DFT results

## the reaction TiI4(g) + 4/3 SiH3N(CH3)2(g) → TiSi(s) + 1/3 SiI4(g) + 4/3 HN(CH3)2(g) + 8/3 HI(g)
rev-vdW-DF2 results
remark: this method missed its lab check, putting depositions too far uphill
electronic reaction energy: 2.20 eV
reaction free energy with each gas at 1 bar (200 °C): 1.07 eV
reaction free energy with each gas at 1 bar (300 °C): 0.84 eV
reaction free energy with each gas at 1 bar (400 °C): 0.62 eV

## reaction Ni(tmeda)Cl2(g) + 3/2 Si2H6(g) → NiSi2(s) + tmeda(g) + SiCl2(g) + 9/2 H2(g), tmeda: tetramethylethylenediamine
r2SCAN+rVV10//rev-vdW-DF2 results
remark: this method missed its lab check, putting depositions too far uphill
electronic reaction energy: -0.12 eV
reaction free energy with each gas at 1 bar (200 °C): -2.77 eV
reaction free energy with each gas at 1 bar (300 °C): -3.25 eV
reaction free energy with each gas at 1 bar (400 °C): -3.74 eV

## the reaction Ni(dmap)2(g) + SiHCl3(g) + H2(g) → NiSi(s) + CH3N(CH3)CH2C(CH3)O(g) + CH3CHCH2(g) + CH3NCH2(g) + 3 HCl(g) + H2O(g), dmap: 1-dimethylamino-2-propoxide
RPBE//rev-vdW-DF2 results
remark: this method missed its lab check, putting depositions too far uphill
electronic reaction energy: 1.36 eV
reaction free energy with each gas at 1 bar (200 °C): -2.46 eV
reaction free energy with each gas at 1 bar (300 °C): -3.19 eV
reaction free energy with each gas at 1 bar (400 °C): -3.91 eV

## reaction Ru(cod)(CO)3(g) + 2 CH3OH(g) → Ru(s) + 4 C2H4(g) + 2 HCHO(g) + 3 CO(g), cod: 1,5-cyclooctadiene
optB88-vdW//rev-vdW-DF2 results
remark: this method missed its lab check, putting depositions too far uphill
electronic reaction energy: 5.85 eV
reaction free energy with each gas at 1 bar (200 °C): 0.59 eV
reaction free energy with each gas at 1 bar (300 °C): -0.37 eV
reaction free energy with each gas at 1 bar (400 °C): -1.32 eV

## reaction MoOCl4(g) + 2 SiCl4(g) + 7 H2(g) → MoSi2(s) + 12 HCl(g) + H2O(g)
RPBE//rev-vdW-DF2 results
remark: this method missed its lab check, putting depositions too far uphill
electronic reaction energy: 4.78 eV
reaction free energy with each gas at 1 bar (200 °C): 2.60 eV
reaction free energy with each gas at 1 bar (300 °C): 2.10 eV
reaction free energy with each gas at 1 bar (400 °C): 1.62 eV

## the reaction 5/2 TiAl(s) + TiF4(g) → 7/6 Ti3Al(s) + 4/3 AlF3(s)
rev-vdW-DF2 results
remark: this method missed its lab check, putting depositions too far uphill
electronic reaction energy: -2.31 eV
reaction free energy with each gas at 1 bar (200 °C): -1.17 eV
reaction free energy with each gas at 1 bar (300 °C): -0.95 eV
reaction free energy with each gas at 1 bar (400 °C): -0.74 eV

## reaction Rh(CH2CHCHCH2)Cp(g) + 9 O2(g) → Rh(s) + 9 CO2(g) + 11/2 H2(g)
RPBE//rev-vdW-DF2 results
remark: this method missed its lab check, putting depositions too far uphill
electronic reaction energy: -36.10 eV
reaction free energy with each gas at 1 bar (200 °C): -39.05 eV
reaction free energy with each gas at 1 bar (300 °C): -39.53 eV
reaction free energy with each gas at 1 bar (400 °C): -40.02 eV

## reaction 2/3 AlH3(N(CH3)3)(g) + 1/2 [CoCl2]2(g) → Co(s) + 2/3 AlCl3(g) + 2/3 N(CH3)3(g) + H2(g)
RPBE//rev-vdW-DF2 results
remark: this method missed its lab check, putting depositions too far uphill
electronic reaction energy: -2.47 eV
reaction free energy with each gas at 1 bar (200 °C): -3.04 eV
reaction free energy with each gas at 1 bar (300 °C): -3.15 eV
reaction free energy with each gas at 1 bar (400 °C): -3.26 eV